DFT (PBEsol) gives trigonal SrMg2CO [P3m1] ((10-10)-plane biaxial strain: -2.4%) (remark: doubtful) a longest distance from Mg to its first shell of neighbours of 2.268 Å.
DFT (PBEsol) predicts that monoclinic MgZn3O4 [Cm] (under uniaxial strain of +1% in the [001] direction) has a longest distance from Mg to its first shell of neighbours of 1.978 Å and a mean transverse strain of -0.365 %.
DFT (r2SCAN) gives orthorhombic MgHg2ZnO4 [Pmmm] (external pressure of 8 GPa) a longest distance from Mg to its first shell of neighbours of 2.274 Å and a change in volume of -4.655 %.
DFT (PBEsol) gives MgCuZn [Imma] (+1.6% biaxial strain in the (001) plane) a longest distance from Mg to its first shell of neighbours of 3.125 Å and a strain normal to the (001) plane of -1.161 %.
DFT (PBE) gives orthorhombic MgCdSn2Se4 [Cmmm] (under uniaxial strain of -0.8% in the [001] direction) a longest distance from Mg to its first shell of neighbours of 2.876 Å and a mean transverse strain of 0.254 %.
DFT (PBE) predicts that orthorhombic Mg2CuO3 [Immm] (under uniaxial strain of +0.8% in the [010] direction) has a longest distance from Mg to its first shell of neighbours of 2.139 Å and a mean transverse strain of -0.264 %.
DFT (PBE) predicts that Mg2Cd [Cmcm] (+0.8% uniaxial strain along [010]) has a longest distance from Mg to its first shell of neighbours of 3.251 Å and a mean transverse strain of -0.175 %.
DFT (PBEsol) predicts that orthorhombic Mg4CdO5 [Immm] (external pressure of 2 GPa) has a longest distance from Mg to its first shell of neighbours of 2.203 Å and a change in volume of -1.247 %.
DFT (PBEsol) predicts that monoclinic Mg5Cd2O7 [C2/m] ((001)-plane biaxial strain: -2%) has a longest distance from Mg to its first shell of neighbours of 2.246 Å and a strain normal to the (001) plane of 1.539 %.
DFT (PBE) predicts that orthorhombic MgCoAu [Amm2] (external pressure of 10 GPa) has a longest distance from Mg to its first shell of neighbours of 3.001 Å and a change in volume of -8.246 %.
DFT (r2SCAN) predicts that monoclinic MgCdZnO3 [P21] ((001)-plane biaxial strain: +3%) has a longest distance from Mg to its first shell of neighbours of 2.014 Å and a strain normal to the (001) plane of -6.282 %.
DFT (PBEsol) gives orthorhombic MgW [Cmmm] ((001)-plane biaxial strain: -1.5%) a longest distance from Mg to its first shell of neighbours of 3.294 Å and a strain normal to the (001) plane of 0.648 %.
DFT (PBEsol) gives orthorhombic lithium magnesium nitride (LiMgN) [Pnma] ((100)-plane biaxial strain: -4.5%) a longest distance from Mg to its first shell of neighbours of 2.165 Å and a strain normal to the (100) plane of 2.582 %.
DFT (PBEsol) gives Mg10AlAs [Amm2] a longest distance from Mg to its first shell of neighbours of 3.272 Å.
DFT (r2SCAN) gives AgMg2GaSe4 [Pmn21] (+3.6% biaxial strain in the (010) plane) a longest distance from Mg to its first shell of neighbours of 2.629 Å and a strain normal to the (010) plane of -3.709 %.
DFT (PBEsol) predicts that orthorhombic MgZr2O5 [Cmcm] ((001)-plane biaxial strain: +1.5%) has a longest distance from Mg to its first shell of neighbours of 2.251 Å and a strain normal to the (001) plane of -1.002 %.
DFT (PBEsol) predicts that orthorhombic Na4Mg2SeS3 [Fmm2] (under uniaxial strain of +3% in the [010] direction) has a longest distance from Mg to its first shell of neighbours of 2.698 Å and a mean transverse strain of -0.915 %.
DFT (PBEsol) predicts that kotoite-type Mg3B2O6 ((010)-plane biaxial strain: -0.75%) has a longest distance from Mg to its first shell of neighbours of 2.136 Å and a strain normal to the (010) plane of 0.444 %.
DFT (PBEsol) gives MgCdF4 [Cmmm] (-1.5% biaxial strain in the (010) plane) a longest distance from Mg to its first shell of neighbours of 2.039 Å and a strain normal to the (010) plane of 0.644 %.
DFT (PBEsol) predicts that monoclinic MgZn7O8 [C2/m] ((001)-plane biaxial strain: -1%) has a longest distance from Mg to its first shell of neighbours of 2.127 Å and a strain normal to the (001) plane of 1.042 %.
DFT (PBE) predicts that Mg3Be3Zn2S8 [C2/m] (at 4 GPa) has a longest distance from Mg to its first shell of neighbours of 3.264 Å and a change in volume of -12.65 %.
DFT (PBEsol) gives monoclinic Mg2GeSiN4 [Pc] (external pressure of 2.5 GPa) a longest distance from Mg to its first shell of neighbours of 2.100 Å and a change in volume of -1.452 %.
DFT (PBE) predicts that orthorhombic MgMnF4 [Cmmm] (under uniaxial strain of +2% in the [010] direction) has a longest distance from Mg to its first shell of neighbours of 2.060 Å and a mean transverse strain of -0.295 %.
DFT (PBEsol) predicts that orthorhombic Mg5ZnO6 [Cmmm] has a longest distance from Mg to its first shell of neighbours of 2.121 Å.